- an adatom of Y on free-standing monolayer h-BN: rev-vdW-DF2 (remark: the electrons may not be bound; such values missed their lab check) charge-state transition level (0/-) referenced to the VBM 4.31 eV, Fermi-level position of the 0/-1 charge-state transition, with the vacuum level as zero -1.66 eV
- Si<sub>2</sub>N<sub>2</sub>O (disilicon dinitride oxide) in Cmc2<sub>1</sub>, complex of a F substitutional on O and O on the N site (FO–ON), in its lowest form at each charge: r2SCAN (remark: not checked against measurements) charge-state transition level (0/2-) referenced to the VBM 4.70 eV, shift per unit pressure of the (0/-2) defect level measured from the valence band edge, E<sub>T</sub> − E<sub>V</sub> 29 meV/GPa, pressure coefficient of E<sub>C</sub> − ε(0/-2) 38 meV/GPa
- hexagonal cadmium monosulfide, Cr substitutional on Cd (CrCd): DD-RSH-CAM (remark: less sure for a partly filled d or f shell; this method missed its lab check) charge-state transition level (+/0) referenced to the VBM 0.80 eV, charge-state transition level (+/0) under the CBM 2.01 eV [observed: CdS (P63mc): defect level above the valence band 1.47 eV (for Cr, donor (0/+), substitutional on cation site)]
- ZnO (zinc monoxide), Ga substitutional on Zn (GaZn): HSE06 + a hydrogenic model with r2SCAN's band mass (remark: the host's gap may be too narrow; this method missed its lab check) charge-state transition level (+/0) referenced to the VBM 2.51 eV, charge-state transition level (+/0) under the CBM 0.03 eV [observed: ZnO (P63mc): defect level below the conduction band 54.5 meV (for Ga, donor, Ga on Zn site, photoluminescence); ZnO (wurtzite, P63mc): defect level below the conduction band 0.06 eV (for Ga, donor)]
- O interstitial in amorphous In-Ga-Zn-O (In:Ga:Zn = 3:2:1), at a site where it rests at charge 0 as a peroxide ion, with O bonded to In at 2.11 Å, In at 2.34 Å, In at 2.56 Å, and O bonded to In at 2.17 Å, In at 2.26 Å, In at 2.31 Å: HSE06 (remark: a learned potential made the glass; not checked against measurements, and a related check on crystals missed; one site in one model; includes a lasting rearrangement of the glass) charge-state transition level (0/2-) referenced to the VBM 1.52 eV
- monoclinic gallium sesquioxide, complex of a Li substitutional on Ga and an O vacancy (LiGa–VO), in its lowest form at each charge: DD-r2SCAN (remark: not checked against measurements) charge-state transition level (2+/+) referenced to the VBM 1.37 eV, shift per unit pressure of the (+2/+1) defect level measured from the valence band edge, E<sub>T</sub> − E<sub>V</sub> -11 meV/GPa, pressure coefficient of E<sub>C</sub> − ε(+2/+1) 56 meV/GPa
- tetragonal perovskite barium metatitanate, Ru substitutional on Ba (RuBa): HSE06 (remark: the perfect host is probably unstable at 0 K; less sure for a partly filled d or f shell; a charge may not be stable; an unsure finite-size correction; the carriers may be the host's own; the host's gap is unsure) charge-state transition level (6+/5+) referenced to the VBM 0.19 eV, charge-state transition level (6+/5+) under the CBM 3.18 eV
- HfZrO4 in P-1, interstitial Si, an ordered alloy: HSE06 (remark: a lower state may be missing; the host's gap may be too narrow; this method missed its lab check) charge-state transition level (4+/2+) referenced to the VBM 3.59 eV, charge-state transition level (4+/2+) under the CBM 1.86 eV, charge-state transition level (2+/0) referenced to the VBM 4.36 eV, charge-state transition level (2+/0) under the CBM 1.09 eV
- FeSi-type ruthenium monosilicide in P2<sub>1</sub>3, Br substitutional on Si (BrSi): DD-RSH-CAM (remark: an unsure finite-size correction; spin-orbit coupling matters here, and is left out; a less sure level; a level near a band edge may be too shallow; this method missed its lab check) charge-state transition level (+/0) referenced to the VBM 0.26 eV, charge-state transition level (+/0) under the CBM 0.21 eV
- monoclinic hafnium(IV) oxide, Lu substitutional on Hf (LuHf), net spin 1 μB at charge 0 and 0 μB at charge -1: HISS (remark: the same atoms are lower as another defect; the host itself traps this carrier about as well; this method missed its lab check) charge-state transition level (0/-) referenced to the VBM 1.03 eV, charge-state transition level (0/-) under the CBM 5.55 eV
- polar orthorhombic zirconium(IV) oxide, Sb substitutional on Zr (SbZr): DD-RSH-CAM (remark: this method missed its lab check) charge-state transition level (+/-) referenced to the VBM 3.94 eV, charge-state transition level (+/-) under the CBM 2.53 eV
- wurtzite beryllium monoxide, oxygen divacancy (VO–VO), in its lowest form at each charge: r2SCAN (remark: not checked against measurements) charge-state transition level (+/0) referenced to the VBM 3.41 eV, shift per unit pressure of the (+1/0) defect level measured from the valence band edge, E<sub>T</sub> − E<sub>V</sub> -21 meV/GPa, pressure coefficient of E<sub>C</sub> − ε(+1/0) 70 meV/GPa
- zinc blende SiGe, Se substitutional on Si (SeSi), an ordered alloy, net spin 0 μB at charge +2 and 1 μB at charge +1: HSE06 charge-state transition level (2+/+) referenced to the VBM 0.43 eV, charge-state transition level (2+/+) under the CBM 0.66 eV
- hexagonal La2O3 in P-3m1, Al on La's site next to F on O's site, in its lowest form at each charge: HSE06 (remark: not checked against measurements) charge-state transition level (+/0) referenced to the VBM 4.71 eV, shift per unit pressure of the (+1/0) defect level measured from the valence band edge, E<sub>T</sub> − E<sub>V</sub> 10 meV/GPa, pressure coefficient of E<sub>C</sub> − ε(+1/0) -5 meV/GPa
- ferroelectric lithium metatantalate in R3c, W interstitial (W<sub>i</sub>): DD-RSH-CAM (remark: a lower state may be missing; spin-orbit coupling matters here, and is left out; less sure for a partly filled d or f shell; this method missed its lab check) charge-state transition level (+/0) referenced to the VBM 5.61 eV, charge-state transition level (+/0) under the CBM 1.01 eV
- AlN (aluminium nitride), N vacancy (VN), net spin 1 μB at charge +2 and 0 μB at charge +1: r2SCAN (remark: this method missed its lab check) charge-state transition level (2+/+) referenced to the VBM 0.43 eV, charge-state transition level (2+/+) under the CBM 4.48 eV
- MgO (magnesium monoxide), complex of a B substitutional on Mg and a Mg vacancy (BMg–VMg), in its lowest form at each charge: HSE06 (remark: not checked against measurements) charge-state transition level (0/-) referenced to the VBM 0.65 eV, shift per unit pressure of the (0/-1) defect level measured from the valence band edge, E<sub>T</sub> − E<sub>V</sub> 3 meV/GPa, pressure coefficient of E<sub>C</sub> − ε(0/-1) 61 meV/GPa
- HfSiO4 in I41/amd, Sn on Hf's site, in its lowest form at each charge: DD-r2SCAN (remark: not checked against measurements) charge-state transition level (0/2-) referenced to the VBM 6.21 eV, shift per unit pressure of the (0/-2) defect level measured from the valence band edge, E<sub>T</sub> − E<sub>V</sub> 63 meV/GPa, pressure coefficient of E<sub>C</sub> − ε(0/-2) -39 meV/GPa
- CaF<sub>2</sub> (calcium difluoride) in Fm-3m, As interstitial (As<sub>i</sub>): G0W0@r2SCAN + r2SCAN relaxation energies (remark: a lower state may be missing; an unsure finite-size correction; the host's gap may be too narrow; not converged with the cell's size; not checked against measurements) charge-state transition level (3+/2+) referenced to the VBM 5.63 eV
- single Ga interstitial in amorphous SiOₓ, x = 1.5, mean over cells' lowest sites: PBEsol on r2SCAN geometries (remark: not checked against measurements; the glass is a bond-switching model) charge-state transition level (+/0) referenced to the VBM 1.70 eV
- zinc blende carborundum, Ge substitutional on C (GeC): HSE06 (remark: a charge may not be stable) charge-state transition level (2+/+) referenced to the VBM 0.01 eV, charge-state transition level (2+/+) under the CBM 2.22 eV
- Na on Mo's site in free-standing monolayer 2H-MoS2: rev-vdW-DF2 (remark: such values missed their lab check) charge-state transition level (+/0) referenced to the VBM 0.06 eV, charge-state transition level (+/0) under the CBM 1.67 eV, Fermi-level position of the +1/0 charge-state transition, with the vacuum level as zero -6.10 eV, charge-state transition level (0/-) referenced to the VBM 0.93 eV, charge-state transition level (0/-) under the CBM 0.80 eV, Fermi-level position of the 0/-1 charge-state transition, with the vacuum level as zero -5.23 eV
- quartz (silicon(IV) oxide) in P3<sub>2</sub>21, complex of a Mg substitutional on Si and a Sn substitutional on Si (MgSi–SnSi), net spin 2 μB at charge +2 and 1 μB at charge +1, in a metastable form at charge +1: HISS (remark: it has rearranged away from the named sites; the same atoms are lower as another defect; this method missed its lab check) charge-state transition level (2+/+) referenced to the VBM 1.03 eV, charge-state transition level (2+/+) under the CBM 7.94 eV
- Al<sub>7</sub>BN<sub>8</sub> in Cm, H substitutional on N (HN), an ordered alloy, on the 2a site with 1 B + 3 Al neighbours at a mean 1.83 Å: r2SCAN with HSE06 band edges (remark: the host's gap may be too narrow) charge-state transition level (2+/0) referenced to the VBM 2.97 eV, charge-state transition level (2+/0) under the CBM 2.11 eV
- cubic diindium trioxide, complex of an O vacancy and the H interstitial (V<sub>O</sub>–H<sub>i</sub>), net spin 0 μB at charge +3 and 1 μB at charge +2: HISS (remark: one charge is never the lowest (negative U); the pair isn't bound at some charges; this method missed its lab check) charge-state transition level (3+/2+) referenced to the VBM 2.97 eV, charge-state transition level (3+/2+) under the CBM 0.58 eV
- a vacancy of O in free-standing monolayer SnO: dielectric-dependent range-separated hybrid r2SCAN (remark: such values missed their lab check) charge-state transition level (+/0) referenced to the VBM 2.41 eV, charge-state transition level (+/0) under the CBM 3.21 eV, Fermi-level position of the +1/0 charge-state transition, with the vacuum level as zero -4.64 eV, charge-state transition level (0/-) referenced to the VBM 4.03 eV, charge-state transition level (0/-) under the CBM 1.59 eV, Fermi-level position of the 0/-1 charge-state transition, with the vacuum level as zero -3.02 eV
- vanadium on W's site in free-standing monolayer WS2 (2H) under 4% biaxial tension: rev-vdW-DF2 (remark: such values missed their lab check) charge-state transition level (0/-) referenced to the VBM 0.49 eV, charge-state transition level (0/-) under the CBM 0.52 eV, Fermi-level position of the 0/-1 charge-state transition, with the vacuum level as zero -5.25 eV
- sellaite (magnesium difluoride), Cu interstitial (Cu<sub>i</sub>): HSE06 (remark: a lower state may be missing; less sure for a partly filled d or f shell; the host's gap may be too narrow; this method missed its lab check) charge-state transition level (2+/+) referenced to the VBM 3.61 eV, charge-state transition level (2+/+) under the CBM 5.86 eV, charge-state transition level (+/-) referenced to the VBM 7.90 eV, charge-state transition level (+/-) under the CBM 1.57 eV
- GaN (gallium mononitride), Si substitutional on N (SiN), net spin 1 μB at charge +2 and 2 μB at charge +1, in a metastable form at charge +1: HSE06 (remark: it has rearranged away from the named sites; one charge is never the lowest (negative U); the same atoms are lower as another defect) charge-state transition level (2+/+) referenced to the VBM 2.34 eV, charge-state transition level (2+/+) under the CBM 0.88 eV [observed: GaN (P63mc): defect level below the conduction band 29 meV (for Si, donor, from zero-field 1s-2p transition energy taken as 3/4 of binding energy, magneto-optical 1s-2p+ absorption), defect level below the conduction band 30.4 meV (for Si, donor, from 1s-2p transition at zero field, magneto-optical absorption)]
- Si (elemental silicon), complex of substitutional Sn and the H interstitial (Sn<sub>Si</sub>–H<sub>i</sub>), net spin 1 μB at charge 0 and 0 μB at charge -1: HISS (remark: one charge is never the lowest (negative U); this method missed its lab check) charge-state transition level (0/-) referenced to the VBM 0.78 eV, charge-state transition level (0/-) under the CBM 0.64 eV
- β-trisilicon tetranitride, Fe interstitial (Fe<sub>i</sub>), net spin 2 μB at charge -2 and 1 μB at charge -3: HSE06 (remark: the same atoms are lower as another defect; may be a broken-symmetry spin state) charge-state transition level (2-/3-) referenced to the VBM 5.66 eV, charge-state transition level (2-/3-) under the CBM 0.10 eV
- vacancy of Mo in free-standing monolayer MoSSe (Janus 2H): dielectric-dependent range-separated hybrid r2SCAN (remark: such values missed their lab check) charge-state transition level (+/0) referenced to the VBM 0.40 eV, charge-state transition level (+/0) under the CBM 2.19 eV, Fermi-level position of the +1/0 charge-state transition, with the vacuum level as zero -5.93 eV, charge-state transition level (0/-) referenced to the VBM 1.41 eV, charge-state transition level (0/-) under the CBM 1.18 eV, Fermi-level position of the 0/-1 charge-state transition, with the vacuum level as zero -4.93 eV